DFT results

DFT-r2SCAN run on UPS in P4/nmm, N substituting for S, 1 in 8 finished: electronic DOS in a window of about ±0.4 eV centered on the Fermi energy = 0.770 states/eV per atom, degree of spin polarisation around E_F = 80.87 %, total magnetization of the cell = 20.28 μB, maximum local spin moment = 2.527 μB